Task: estimate the r2SCAN result for ScAg2BiS4 (P2/m).
Answer: strong optical absorption onset E_onset at 10 μm⁻¹ 2.061 eV, reflectivity at 589 nm 42.51 %, index of refraction n for 589 nm light 4.667, extinction coefficient k at 589 nm 0.599, index of refraction n for 193 nm light 1.469 and extinction coefficient k at 193 nm 1.629

Task: estimate the HSE06 result for Cu2GaScO4 (P-3m1) (with the lattice vectors of Cu2GaAlO4).
Answer: calculated smallest direct gap 3.329 eV